Simulation summary

Interstitial H next to interstitial H in cubic Y2O3 (space group Ia-3) (charge 0, C1 symmetry, local vibrational mode: the highest of 6, mainly a stretch of O-H) was studied in RPBE at r2SCAN's lattice (remark: the structure may be metastable in r2SCAN), where its harmonic frequency equals 3317 cm⁻¹.
an B atom inserted into amorphous ZrB2 (atom relaxed after insertion at the largest voids, unweighted mean over sites) was studied in RPBE on r2SCAN geometries (remark: the same calculation in r2SCAN missed its lab check; a learned potential made the glass; single hops understate the barrier to diffusion), where its lowest single-hop migration barrier equals 1.12 eV and its solution energy at the transition state of the lowest-barrier hop (bulk B reference) equals 0.81 eV.
The band of the Si-O stretch of OH bonded to Si (mixed with the motion of the slab's own bonds; the higher in wavenumber of 2 such; 2 modes per cell) at the reacting site before the step O-HfCl3* + MeNH2 → O-HfCl2(NHMe)* + HCl (earlier: HfCl4 binds at O-H and loses Cl as HCl) on alpha-cristobalite SiO2 (101) surface carrying 4.9 × 10¹⁴ single silanols/cm² (1.6 nm² supercell) was studied in rev-vdW-DF2 (remark: not checked against measurements), where its IR intensity per cell with the field normal to the surface equals 2.8 km/mol.
Within r2SCAN+rVV10, a shorted capacitor of polar (Pca21) Hf0.5Zr0.5O2 (111) between Rh(111) electrodes (6 cation planes thick, ordered alloy, fcc Rh strained to fit the film, abrupt single-domain model, polarization counted from cubic fluorite, with 1/2 N added for each outermost cation at its top interface, polarized toward the top interface, at the interface that the polarization points toward) (remark: not checked against measurements) is found to have an interfacial separation (outermost film cations to first electrode plane) of 2.88 Å, an electrode rumpling (first atomic layer) of 0.24 Å, a QTAIM charge per unit area on the closer half of the electrode of 2.55 e/nm², a ⟨q_Bader⟩ of the film's outermost N atoms of -1.00 e, a ⟨q_Bader⟩ of the film's outermost O atoms of -1.26 e and a largest outward offset of the film's N from its terminal cation layer of 1.75 Å.
the reaction Al(CH3CH(CH2)CH3)3I* → Al(CH3CH(CH2)CH3)2I* + CH3CH(CH2)CH3* on Al-terminated D023-ZrAl3(110) was studied in RPBE//rev-vdW-DF2 (remark: this method puts whole depositions too far uphill; an adsorbate has partly split), where its ΔE of reaction with adsorbates at infinite separation equals -0.22 eV.
Vacancy-mediated migration of Rh in IrAl (space group Pm-3m) (occupying the Ir lattice site, associated with a missing Ir atom) was studied in optB86b-vdW on r2SCAN geometries (remark: not checked against measurements), where its solute–vacancy binding energy (positive = attractive) equals 0.00 eV.
A B atom (bonded to 3 Cl, and to N of the surface) of intact adsorbed BCl3 on (10-10) surface of β-Si3N4 with NH2 and NH coverages of 4.5 and 4.5 nm⁻² (adsorption density 0.76 nm⁻²) was studied in r2SCAN ΔSCF on r2SCAN+rVV10 geometries (remark: its lab check passed, but had no case like this), where its B 1s binding energy (referenced to the vacuum level of the adsorbate-free surface, calibrated to one measured line) equals 197.09 eV.
Within r²SCAN, an O atom (bonded to 4 Zn; 3.22 Å from the defect) at an O vacancy (charge +2; the missing O was bonded to 1 Ga and 2 Zn; nearest metals Zn at 2.3 Å, Zn at 2.4 Å, Zn at 2.9 Å, Ga at 3.0 Å and Ga at 3.1 Å) in a-InGaZnO (In:Ga:Zn = 1:3:6) (remark: such values missed their lab check; a learned potential made the glass; includes a lasting rearrangement of the glass) is found to have a ¹⁷O quadrupole coupling constant (C_Q) of 2.47 MHz and an asymmetry parameter η of the electric field gradient tensor of 0.81.
Within r2SCAN+rVV10//rev-vdW-DF2, the fragmentation of surface-bound SiH3N(CH3)2 into surface-bound N(CH3)2 and SiH3 on silicon-terminated TaSi2(10-12) with 11.8 predeposited silicon atoms per square nanometer (1.53 nm² surface supercell) (remark: the same calculation in rev-vdW-DF2 missed its lab check on clean surfaces' barriers) is found to have an activation energy from the adsorbed reactant of 0.51 eV, a transition-state energy relative to the separately adsorbed products of 1.25 eV and an E_TS relative to the gas-phase reactant of -0.71 eV.
Within HSE06 on r2SCAN+rVV10 geometries, Be-Zr co-doped wurtzite AlN with 16.7% Be and 16.7% Zr on the cation sites (stress-free, single Al32Be8Zr8N48 special quasirandom structure, collective polarization reversal through the hexagonal-BN-like intermediate) is found to have a calculated bandgap (at the transition state) of 1.54 eV.
An In atom (bonded to 5 O at 2.07 to 2.25 Å) in amorphous In-Zn-O with In:Zn = 1:2 (no defects, quench #6) was studied in r²SCAN (remark: such values missed their lab check, which had only other elements; a learned potential made the glass), where its QCC C_Q for In-115 equals -237 MHz and its asymmetry parameter η of the electric field gradient tensor equals 0.84.
Within r²SCAN, polar o-ZrO2 co-doped with cation-site Y (3.12%) and anion-site Cl (1.56%) (no applied stress, one quasirandom Zr31YO63Cl supercell, single-domain homogeneous reversal by way of the T phase (P4_2/nmc)) (remark: not checked against measurements) is found to have a ferroelectric switching barrier of 49.1 meV per formula unit, an energy of the switched state referenced to the as-built state, dopants staying on the same sites of 5.7 meV per formula unit and a spontaneous polarisation along c, taken as half the switched charge of 50.5 μC cm⁻².
interstitial H in a non-crystalline In-Sn-Zn mixed oxide (In:Sn:Zn = 1:1:1 by moles of metal) (E_F at CBM, ½H2 as reference state, 150-atom structure no. 3) was studied in HSE06 (relaxed in HSE06) (remark: a learned potential made the glass; not checked against measurements; includes a lasting rearrangement of the glass), where its ΔE_f of OH adjacent to two trapped electrons at its lowest-energy site (q = -1) equals -0.50 eV.
Within r2SCAN on r2SCAN+rVV10 geometries, one NH3 molecule in vitreous GeS2 (remark: not checked against measurements; a learned potential made the glass; in some cells one of the path's saddles is unconfirmed, so the barrier may be too low, or a lower path may be missing, or the barrier is only a lower bound for its path, or the top is approximate, as no saddle converged) is found to have a median activation energy of permeability for 5 model cells (peak of the lowest-barrier path across the glass, gas-phase reference) of 0.20 eV and a 5-cell median of the bottleneck energy on the easiest diffusion path through the glass, relative to the most stable site of 1.10 eV.
gaseous Fe(CO)3(thf) (name: tricarbonyl(tetrahydrofuran)iron) was studied in G0W0@ωB97X-D3(BJ)//ωB97X-D3(BJ) (remark: not checked against measurements), where its electron binding energy of occupied level 1, numbered downward from the highest with degenerate levels taken together equals 6.6 eV, its electron binding energy of occupied level 2, numbered downward from the highest with degenerate levels taken together equals 6.9 eV, its electron binding energy of occupied level 3, numbered downward from the highest with degenerate levels taken together equals 7.4 eV, its electron binding energy of occupied level 4, numbered downward from the highest with degenerate levels taken together equals 7.9 eV, its electron binding energy of occupied level 5, numbered downward from the highest with degenerate levels taken together equals 8.3 eV and its electron binding energy of occupied level 6, numbered downward from the highest with degenerate levels taken together equals 11.7 eV.
Within RPBE on rescaled rev-vdW-DF2 geometries, inward migration of nitrogen at the aluminum-terminated θ-CuAl2(001) surface (initial state: most stable subsurface site down to 2.15 Å, final state: most stable site 2.15–5 Å deep, moving atom: the most weakly adsorbed of 4 N per cell (5.5 nm⁻²), others remain adsorbed) (remark: not checked against measurements; a whole plane shifted sideways, so it may depend on the slab's size) is found to have an overall activation energy (no ZPE) of 0.92 eV.
Within rev-vdW-DF2, Ru(Me-amd)2(CO)2 adsorbed on Ru(0001) precovered with 1.9 Me-amd per nm² (1.59 nm² cell, Me-amd: N,N'-dimethylacetamidinate) is found to have a total net Bader charge summed over the adsorbate atoms of -1.20 e, a work-function difference between the surface with and without the adsorbate of 0.06 eV and a top harmonic vibrational frequency of the adsorbed species of 3094 cm⁻¹.
Within harmonic transition-state theory on r2SCAN+rVV10//rev-vdW-DF2, the H-transfer step from adsorbed Ir(CH2CHCH2)(CO)3 to the Ir(111) surface, Ir(CH2CHCH2)(CO)3* → Ir(CH2CHCH)(CO)3* + H* (remark: the same calculation in rev-vdW-DF2 missed its lab check on barriers; the barrier may be far too high, as the path may not begin at the reactant's lowest pose; it probably has a faster way to split) is found to have a log10(k_rev/s⁻¹) at 300 °C, per site at unit coverages of 7.4 and a log10 of the reactive sticking coefficient at 300 °C of 0.0.
Within r2SCAN+rVV10, TiO2:Lu,Ta (rutile, 1 Lu_Ti + 1 Ta_Ti in 16 f.u.) (lowest-energy configuration in the search, zero-stress geometry, symmetry Cm) (remark: not checked against measurements; the rutile cell can't hold a distortion that may lower it) is found to have a mean distance between titanium and its coordinating neighbours of 1.956 Å, a shortest Ti–ligand distance of 1.868 Å, an effective coordination number of Ti of 5.9, a maximum Ti displacement from the ideal position of 0.09 Å, a mean distance between lutetium and its coordinating neighbours of 2.134 Å and a shortest Lu–ligand distance of 2.129 Å.
Within r²SCAN, an O atom (bonded to 2 In, 1 Ga and 1 Zn at 1.92 to 2.54 Å) in amorphous In-Ga-Zn oxide (In:Ga:Zn = 1:2:1) (defect-free, quenched sample 7) (remark: such values missed their lab check; a learned potential made the glass) is found to have a ¹⁷O quadrupole coupling constant (C_Q) of -2.63 MHz and an asymmetry parameter η of the electric field gradient tensor of 0.60.
The band of the C-C stretch of CH3 bonded to C (mixed with the N-C stretch of CH2 bonded to C and N; N-C stretch of CH3 bonded to N; the 2nd highest in wavenumber of 3 such; one mode per cell) at the reacting site after the step Hf(NEtMe)4 → Hf(NEtMe)3* + NEtMe* on p(2×2) buckled-dimer reconstruction of clean Si(100) (1.2 nm² supercell) was studied in GGA-PBEsol (remark: not checked against measurements; the product may have lower forms; rough, from few k-points), where its infrared band strength per cell, summed over the two in-plane axes equals 26 km/mol.
gaseous TiCl3(hfac)⁻ (doublet, anion of: trichloro(hexafluoroacetylacetonato)titanium) was studied in ωB97X-D3(BJ), where its center-to-ligand d_min(Ti–Cl) equals 2.293 Å, its longest centre–ligand distance r_max(Ti–Cl) equals 2.314 Å, its center-to-ligand d_min(Ti–O) equals 2.037 Å, its longest centre–ligand distance r_max(Ti–O) equals 2.213 Å, its smallest angle subtended at titanium by two bonded chlorine atoms equals 98 ° and its maximum Cl-Ti-Cl angle equals 132 °.
Within r2SCAN+rVV10, the reaction Ga-O + CH3OH → Ga-OCH3 + H-O of one molecule with one Ga-O bond in vitreous InGaZnO4 (reaction product for a single bond of length 1.84 Å selected for low TS energy, target Ga bound to 4 O, departing O bound to 3 Ga at 114° and 152° from the bond) (remark: a learned potential made the glass; other bonds change too; the attacked bond doesn't fully break) is found to have a Ga–O distance for the scissile bond (attacked to departing atom) of 2.03 Å, a distance from the molecule-derived O to the attacked Ga site of 2.01 Å, a distance between the O of the molecule and the transferred H of 3.61 Å and a distance between the leaving O and the transferred H of 0.99 Å.
the F adatom on the Sc-terminated ScSi(010) surface (axes c < a < b, 1.7 F atoms/nm², most stable site) was studied in rev-vdW-DF2, where its maximum host-atom displacement Δr_max equals 0.30 Å and its elastic energy of the host crystal equals 0.56 eV.